Calculated properties

Crystal; Space group; System; Theory; Result
NbTaAl; #194; -; HSE06; average DOS within approximately ±0.4 eV of the Fermi level 0.508 states/eV per atom
CrTi2HfC2N2; Cm; 4 + 4 superlattice; PBEsol; net spin moment 0.22 μB per atom
Hf2V2FeRuNi2; #25; m/n superlattice, m = 2, n = 2; r2SCAN; "density ρ 10.86 g/cc; average distance from each atom to its closest neighbor 2.539 angstrom; a-axis lattice constant 2.952 angstrom; length of lattice vector b 11.80 angstrom; lattice constant c 6.438 angstrom; mean interatomic distance between ruthenium and its 13 nearest neighbouring atoms 2.773 angstrom"
Au4AgIn; #65; -; PBEsol; average volume per atom 17.6 A^3/atom